Calculated properties

Cu2B2SSe3 (C2, #5) by r²SCAN => average distance d_avg from Se to the 2 nearest atoms 2.090 Å